First-principles data

We ran DFT-HSE06 on N on O's site next to W on In's site in InGaZnO4 in P2/m (Ga and Zn ordered in rows, charge +1, spin 1/2, on the In site with 6 O at a mean 2.19 Å and the O site with 1 Ga and 3 In at a mean 2.15 Å, about Cs symmetry, nucleus: In with 6 O at 2.15 to 2.23 Å, 3.32 Å from the atom with the most spin, mean of 2 alike) (remark: sensitive to the k-mesh) and found that its quadrupole coupling eQVzz/h of ¹¹⁵In is 180 MHz, its field-gradient asymmetry η is 0.50, its net spin on the atom (in its Voronoi cell) is 0.021 electrons, its net s spin on the atom (in its PAW sphere) is 0.019 electrons, its net p spin on the atom (in its PAW sphere) is 0.006 electrons and its net d spin on the atom (in its PAW sphere) is 0.001 electrons.
We ran PBEsol on HSE06 geometries on a Sn–O defect pair (Sn$_\text{In}$–O$_\text{i}$) in bixbyite indium sesquioxide in Ia$\bar{3}$ (charge 0, spin 1/2, on the In site with 6 O at a mean 2.19 Å, about C1 symmetry, nucleus: In with 6 O at 2.11 to 2.22 Å, 2.11 Å from the atom with the most spin) (remark: this charge is never the stable one) and found that its quadrupole coupling eQVzz/h of ¹¹⁵In is 188 MHz and its net spin on the atom (in its Voronoi cell) is -0.004 electrons.
We ran DFT-HSE06 on an In–Sc defect pair (In$_\text{Hf}$–Sc$_\text{Hf}$) in m-hafnium dioxide (charge -1, spin 1/2, about C1 symmetry, nucleus: In with 7 O at 2.10 to 2.40 Å, part of the defect, 2.4 Å from the atom with the most spin) (remark: a lower, rearranged state exists) and found that its quadrupole coupling eQVzz/h of ¹¹⁵In is 155 MHz, its field-gradient asymmetry η is 0.14, its net spin on the atom (in its Voronoi cell) is 0.002 electrons, its net s spin on the atom (in its PAW sphere) is -0.006 electrons, its net p spin on the atom (in its PAW sphere) is -0.003 electrons and its net d spin on the atom (in its PAW sphere) is 0.007 electrons.
We ran DFT-HSE06 on an In–O defect pair (In$_\text{Ga}$–O$_\text{i}$) in β-gallia (charge -1, spin 1/2, on the Ga site with 6 O at a mean 2.00 Å, about C1 symmetry, nucleus: In with 7 O at 2.10 to 2.29 Å, part of the defect, 2.29 Å from the atom with the most spin) (remark: this charge is never the stable one) and found that its quadrupole coupling eQVzz/h of ¹¹⁵In is 133 MHz, its field-gradient asymmetry η is 0.86, its net spin on the atom (in its Voronoi cell) is -0.007 electrons, its net s spin on the atom (in its PAW sphere) is -0.006 electrons, its net p spin on the atom (in its PAW sphere) is -0.006 electrons and its net d spin on the atom (in its PAW sphere) is 0.001 electrons.